r²SCAN+rVV10 run on (110)-oriented silicon with hydrogen surface termination outside the reaction site, band of the Si-N stretch of NH2 bonded to Si (mixed with the motion of the slab's own bonds; one mode per cell) at the reacting site after the step NH3(g) → NH2* + H* (at two bonded surface atoms (bare Si and bare Si)), supercell cross-section 1.3 nm² (remark: the product may have lower forms) finished: harmonic frequency ω = 823 1/cm, harmonic frequency with H replaced by D = 781 1/cm